First-principles data

According to DFT (r2SCAN), NbAl$_3$ (niobium trialuminide) (I4/mmm, #139) (D022 structure, in biaxial tension in (100), equal strains in the plane, free along its normal) has a bond distance r_Nb–Al (bond with the largest elongation, ε$_{biaxial}$ = 0%) of 2.875 angstrom, a bond distance r_Nb–Al (bond with the largest elongation, ε$_{biaxial}$ = 0.8%) of 2.899 angstrom, a bond distance r_Nb–Al (bond with the largest elongation, ε$_{biaxial}$ = 2%) of 2.935 angstrom, a bond distance r_Nb–Al (bond with the largest elongation, ε$_{biaxial}$ = 4%) of 2.999 angstrom, a bond distance r_Nb–Al (bond with the largest elongation, ε$_{biaxial}$ = 6%) of 3.065 angstrom and a bond distance r_Nb–Al (bond with the largest elongation, ε$_{biaxial}$ = 8%) of 3.135 angstrom.